Calculations on a free-standing (011) slab of polar orthorhombic (Pca21) ZrO2 with 8 cation layers (polarization along c, 2 OH⁻ adsorbed on the positive surface and 2 H⁺ on the negative surface per 38 Å² cell) with r2SCAN+rVV10 (remark: not checked against measurements) yield a cation layer 1–2 spacing change vs. bulk (layer 1 at the positive polar face) of -14.7 %, a cation layer 2–3 spacing change vs. bulk (layer 1 at the positive polar face) of 2.8 %, a cation layer 3–4 spacing change vs. bulk (layer 1 at the positive polar face) of -4.8 %, a cation layer 4–5 spacing change vs. bulk (layer 1 at the positive polar face) of -3.5 %, a cation layer 5–6 spacing change vs. bulk (layer 1 at the positive polar face) of -3.7 % and a cation layer 6–7 spacing change vs. bulk (layer 1 at the positive polar face) of 0.9 %.

With r2SCAN+rVV10, we obtain for an M-phase (P21/c) HfO2 (111) film with 5 layers of metal ions and vacuum on both sides (4 × (O → NH) per face per cell, cell area 49 Å²) (remark: not checked against measurements) a percentage change from bulk in the separation of cation layers 1 and 2 (labelled from the surface inwards, mean of upper and lower faces) of -1.4 % and a percentage change from bulk in the separation of cation layers 2 and 3 (labelled from the surface inwards, mean of upper and lower faces) of 0.0 %.

With r2SCAN+rVV10, we obtain for an M-phase (P21/c) Hf0.5Zr0.5O2 (010) film with 6 layers of metal ions and vacuum on both sides (Hf and Zr ordered on alternate planes, 2 peroxide-forming O added to each side of the 27 Å² slab cell) (remark: not checked against measurements) a percentage change from bulk in the separation of cation layers 1 and 2 (labelled from the surface inwards, mean of upper and lower faces) of -9.4 %, a percentage change from bulk in the separation of cation layers 2 and 3 (labelled from the surface inwards, mean of upper and lower faces) of 1.6 % and a percentage change from bulk in the separation of cation layers 3 and 4 (labelled from the surface inwards, mean of upper and lower faces) of -0.7 %.

With r2SCAN+rVV10, we obtain for a free-standing (110) film of 10 cation layers cut from anatase (I41/amd) TiO2 (bare) (remark: this method missed its lab check) a percentage change from bulk in the separation of cation layers 1 and 2 (labelled from the surface inwards, mean of upper and lower faces) of -42.1 %, a percentage change from bulk in the separation of cation layers 2 and 3 (labelled from the surface inwards, mean of upper and lower faces) of 26.4 %, a percentage change from bulk in the separation of cation layers 3 and 4 (labelled from the surface inwards, mean of upper and lower faces) of -17.2 %, a percentage change from bulk in the separation of cation layers 4 and 5 (labelled from the surface inwards, mean of upper and lower faces) of 13.9 % and a percentage change from bulk in the separation of cation layers 5 and 6 (labelled from the surface inwards, mean of upper and lower faces) of -12.2 %.